ωB97M-V//r²SCAN+rVV10 predicts that the reaction Hf* + 4 F* + 3 CH3SH(g) → Hf vacancy + HfF(SCH3)3(g) + 3 HF(g) at a top Hf atom (originally bonded to 6 F) on HfF4(100) (1.52 nm² cell) (remark: r2SCAN+rVV10 missed its lab check on which materials etch) has an energy change of the overall reaction per etched atom of 6.48 eV.
RPBE//r²SCAN+rVV10 gives the etch reaction AlF3(s) + 2 Hdmae(g) → AlF(dmae)2(g) + 2 HF(g) (dmae = 2-dimethylaminoethoxide) of crystalline AlF3 in R-3c (remark: only r2SCAN+rVV10 has a lab check's verdict) an energy change of the overall reaction per etched atom of 1.66 eV.
ωB97M-V//r²SCAN+rVV10 predicts that the reaction Zr* + 4 F* + 3 CH4(g) → Zr vacancy + ZrF(CH3)3(g) + 3 HF(g) at a top Zr atom (originally bonded to 6 F) on β-ZrF4(100) surface (lateral cell area of 1.54 nm²) (remark: r2SCAN+rVV10 missed its lab check on which materials etch) has an energy change of the overall reaction per etched atom of 10.77 eV.
rev-vdW-DF2//r²SCAN+rVV10 predicts that the reaction Al* + 3 F* + 3 SiCl4(g) → Al vacancy + AlCl3(g) + 3 SiFCl3(g) at a top Al atom (originally bonded to 2 O and 2 F) on amorphous-phase Al2O3, θ(F) = 7.2 nm⁻² (lateral cell area of 1.11 nm²) (remark: r2SCAN+rVV10 missed its lab check on which materials etch; one patch of a glass that a learned potential made; the surface is metastable, as it has a lower form) has an energy change of the overall reaction per etched atom of 2.04 eV.
r²SCAN+rVV10 gives the etch reaction LaF3(s) + 3 CH4(g) → La(CH3)3(g) + 3 HF(g) of crystalline LaF3 in P-3c1 an energy change of the overall reaction per etched atom of 13.15 eV.
RPBE//r²SCAN+rVV10 predicts that the reaction Sc* + 3 F* + HBr(g) → Sc vacancy + ScF2Br(g) + HF(g) at a top Sc atom (originally bonded to 5 F) on ScF3(100) at its fivefold site (lateral cell area of 1.62 nm²) (remark: r2SCAN+rVV10 missed its lab check on which materials etch; the vacancy's form may be peculiar to r2SCAN+rVV10) has an energy change of the overall reaction per etched atom of 4.74 eV.
RPBE//r²SCAN+rVV10 predicts that the reaction Zr* + 4 F* + 2 CH4(g) → Zr vacancy + ZrF2(CH3)2(g) + 2 HF(g) at a top Zr atom (originally bonded to 6 F) on amorphous ZrF4 (1.39 nm² cell) (remark: r2SCAN+rVV10 missed its lab check on which materials etch; one site of one small amorphous model) has an energy change of the overall reaction per etched atom of 6.08 eV.
r²SCAN+rVV10 gives the reaction Co* + 2 Cl* + 2 H2(g) → Co vacancy + CoH2(g) + 2 HCl(g) at a top Co atom (originally bonded to 5 Cl) on (10-14) CoCl2 surface (lateral cell area of 1.49 nm²) (remark: this method missed its lab check on which materials etch) an energy change of the overall reaction per etched atom of 6.22 eV.
ωB97M-V//r²SCAN+rVV10 gives the reaction Hf* + 4 F* + 2 SiCl4(g) → Hf vacancy + HfF2Cl2(g) + 2 SiFCl3(g) at a top Hf atom (originally bonded to 5 F and 1 O) on amorphous-phase HfO2, θ(F) = 6.7 nm⁻² (lateral cell area of 1.19 nm²) (remark: r2SCAN+rVV10 missed its lab check on which materials etch; one patch of a glass that a learned potential made; the surface is metastable, as it has a lower form) an energy change of the overall reaction per etched atom of 3.81 eV.
RPBE//r²SCAN+rVV10 gives the etch reaction MgCl2(s) + Hhfac(g) → MgCl(hfac)(g) + HCl(g) of bulk MgCl2 in R-3m (remark: only r2SCAN+rVV10 has a lab check's verdict) an energy change of the overall reaction per etched atom of 0.98 eV.
RPBE//r²SCAN+rVV10 gives the reaction In* + 3 F* + NH3(g) → In vacancy + InF3(NH3)(g) at a top In atom (originally bonded to 3 O and 3 F) on fluorinated bixbyite In2O3(111) with 3.4 F/nm² (lateral cell area of 1.78 nm²) (remark: not checked against measurements) an energy change of the overall reaction per etched atom of 2.70 eV.
RPBE//r²SCAN+rVV10 gives the reaction Ga* + 3 F* + 3 SiBr4(g) → Ga vacancy + GaBr3(g) + 3 SiFBr3(g) at a top Ga atom (originally bonded to 3 F and 2 O) on fluorinated β-Ga2O3(010) with 11.6×10¹⁴ F/cm² (lateral cell area of 1.37 nm²) (remark: r2SCAN+rVV10 missed its lab check on which materials etch; the surface is metastable, as it has a lower form) an energy change of the overall reaction per etched atom of -0.67 eV.
RPBE//r²SCAN+rVV10 gives the reaction Zn* + 2 F* + SiCl4(g) → Zn vacancy + ZnFCl(g) + SiFCl3(g) at a top Zn atom (originally bonded to 5 F) on (110) ZnF2 surface (lateral cell area of 1.65 nm²) (remark: r2SCAN+rVV10 missed its lab check on which materials etch) an energy change of the overall reaction per etched atom of 0.74 eV.
RPBE//r²SCAN+rVV10 gives the reaction In* + 3 F* + CO(g) → In vacancy + InF3(CO)(g) at a top In atom (originally bonded to 6 F) on InF3(01-12) (1.17 nm² cell) (remark: not checked against measurements) an energy change of the overall reaction per etched atom of 3.03 eV.
ωB97M-V//r²SCAN+rVV10 predicts that the reaction Ga* + 3 F* + 2 CH4(g) → Ga vacancy + GaF(CH3)2(g) + 2 HF(g) at a top Ga atom (originally bonded to 6 F) on GaF3 (01-12) facet at its site of sixfold coordination (lateral cell area of 2.01 nm²) (remark: r2SCAN+rVV10 missed its lab check on which materials etch) has an energy change of the overall reaction per etched atom of 5.87 eV.
r²SCAN+rVV10 gives the etch reaction ZnO(s) + 2 CH3COOH(g) → Zn(CH3COO)2(g) + H2O(g) of crystalline ZnO in P63mc an energy change of the overall reaction per etched atom of 0.89 eV.